DFT results

At the r²SCAN level, Cu2PtSi (C2/c, monoclinic) shows a volume of 12.8 Å³/atom. At the r2SCAN+rVV10 level, Zn2Nb2Se5 (P1) shows a formation energy of -0.89 eV/atom. According to r²SCAN, V6ZnIn (P4/mmm) has a formation energy of 0.00 eV/atom. At the r²SCAN level, the (0001) surface of Y2TiO2N2 (R3m) (remark: may be polar) shows a surface energy of 1.41 J/m2. At the r²SCAN level, NbPdZn2 (P4mm) shows a density of 9.13 g/cm³, an energy above competing phases of 69 meV/atom, a cohesive energy of 3.69 eV/atom and a states at Fermi level of 0.41 per eV per atom. At the r2SCAN+U level, AgNi3Fe2O4(BO3)2 (P2/m) shows a density of 5.40 g/cm³ and an energy above competing phases of 47 meV/atom. According to r²SCAN, W4MnB4 (Immm, orthorhombic) has a largest atomic moment of 2.72 μB, a magnetisation of 0.00 T, a size of the spin polarisation at Fermi level of 0.00 % and a lead of parallel spins over the best other order of -54 meV per magnetic atom. According to r2SCAN+U, iron(III) fluoride (P6/mmm, hexagonal) has a shear modulus of 44 GPa and a Young's modulus of 114 GPa.